w-GaN with Zn at 12.5% of the metal sites and charge-balancing vacancies at 4.17% of the N sites (zero external stress, single Ga42Zn6N46 SQS cell, lowest-lying free (unconstrained) switching path found, 48-f.u. cell) was studied in r²SCAN (remark: not checked against measurements), where its polarization switching barrier equals 98.7 meV per formula unit. GaN in the wurtzite structure ((0001) thin film, +2% epitaxial strain, lowest unconstrained path found for ferroelectric switching of 48 f.u.) was studied in HSE06 on r2SCAN+rVV10 geometries (remark: not checked against measurements), where its polarization switching barrier equals 108.0 meV per formula unit. Within DFT-LDA, wurtzite AlN with La on 25% of the cation sites, with the dopants filling adjacent basal planes in turn (stress-free, Al36La12N48 cell, uniform polarization reversal through the layered hexagonal structure) (remark: not checked against measurements; the saddle didn't fully converge) is found to have a polarization switching barrier of 286.5 meV per formula unit. Pca2₁ Hf0.5Zr0.5O2 with 6.25% Ga on cation sites, compensated by vacancies on 1.56% of O sites ((001) film, 0% biaxial strain, Hf15Zr15Ga2O63 SQS cell, homogeneous polarization switching via the tetragonal phase) was studied in DFT-LDA (remark: not checked against measurements), where its polarization switching barrier equals 45.3 meV per formula unit, its energy offset of the reversed-polarization state from the starting state, without dopant migration equals 36.8 meV per formula unit and its Ps along c (ΔP/2) equals 48.1 μC/cm2. charge-compensated Al/Ce co-doped polar orthorhombic ZrO2 (Pca2_1) with Al on 6.25% and Ce on 3.12% of cation sites and vacancies on 1.56% of O sites (zero external stress, single Zr29Al2CeO63 SQS cell, lowest-lying free (unconstrained) switching path found, 32-f.u. cell) was studied in r2SCAN+rVV10 (remark: not checked against measurements), where its polarization switching barrier equals 17.6 meV per formula unit. Within HSE06 on r2SCAN+rVV10 geometries, w-Al0.67Sc0.33N with Zn at 6.25% of the metal sites and charge-balancing vacancies at 2.08% of the N sites (fully relaxed, one Al29Sc16Zn3N47 SQS, uniform switching through the layered hexagonal (P6_3/mmc) structure) (remark: not checked against measurements) is found to have a polarization switching barrier of 90.7 meV per formula unit. Y- and Nb-codoped o-ZrO2 (Pca2₁), Y at 6.25% and Nb at 6.25% of the cation sublattice ((001) film, equibiaxial strain -2%, one SQS realization (Zr28Y2Nb2O64), lowest unconstrained path found for polarization switching in 32 f.u.) was studied in r²SCAN (remark: not checked against measurements; the path passes a structure below both polar states), where its polarization switching barrier equals 28.7 meV per formula unit. Within GGA-PBEsol, wurtzite GaN with La on 8.33% of the cation sites ((0001) film at +1% biaxial strain, one quasi-random Ga44La4N48 cell, uniform polarization reversal through the layered hexagonal structure) (remark: not checked against measurements) is found to have a polarization switching barrier of 444.2 meV per formula unit, an energy offset of the reversed-polarization state from the starting state, without dopant migration of 1.2 meV per formula unit and a Ps along c (ΔP/2) of 122.0 μC/cm2. wurtzite ZnO with Mg on 25% of the cation sites (stress-free, one quasi-random Zn36Mg12O48 cell, uniform polarization reversal through the layered hexagonal structure) was studied in GGA-PBEsol (remark: not checked against measurements), where its polarization switching barrier equals 74.2 meV per formula unit and its energy offset of the reversed-polarization state from the starting state, without dopant migration equals 0.0 meV per formula unit. charge-compensated Ga/Sc co-doped polar orthorhombic Hf0.5Zr0.5O2 (Pca2_1) with Ga on 6.25% and Sc on 6.25% of cation sites and vacancies on 3.12% of O sites (zero stress, single Hf14Zr14Ga2Sc2O62 SQS cell, homogeneous polarization switching with polar and spacer layers interchanged) was studied in r2SCAN+rVV10 (remark: not checked against measurements; a more distorted form of the stress-free polar phase is lower), where its polarization switching barrier equals 54.2 meV per formula unit, its energy offset of the reversed-polarization state from the starting state, without dopant migration equals 39.5 meV per formula unit and its Ps along c (ΔP/2) equals 42.7 μC/cm2. Within HSE06 on r2SCAN+rVV10 geometries, wurtzite AlN doped with 25% Y on the cation sites (zero external stress, single Al36Y12N48 SQS cell, lowest-lying free (unconstrained) switching path found, 48-f.u. cell) (remark: not checked against measurements) is found to have a polarization switching barrier of 52.9 meV per formula unit. Within r²SCAN, polar orthorhombic (Pca21) ZrO2 with Gd on 3.12% of the cation sites and Nb on 3.12% of the cation sites (stress-free, one quasi-random Zr30GdNbO64 cell, lowest unconstrained path found for polarization reversal in 32 formula units) (remark: not checked against measurements) is found to have a polarization switching barrier of 31.0 meV per formula unit.